optB88-vdW//r2SCAN+rVV10 predicts that the reaction O-H* + ZrCp(NMe2)3 → O-Zr(C5H5)(NMe2)2* + HNMe2 (ZrCp(NMe2)3 = (cyclopentadienyl)tris(dimethylamido)zirconium) at a full inhibitor layer of (dimethylamino)trimethylsilane (bound by SiMe3(NMe2) + H* → SiC3H9* + C2H7N; 2.5 per nm²) on OH-terminated amorphous HfO2 (6.7 OH nm⁻²) (1.19 nm² cell) (remark: not checked against measurements; a surface atom is drawn up, over an unknown barrier; one patch of a glass that a learned potential made) has an energy change of reaction from isolated reactants to adsorbed products of 0.00 eV.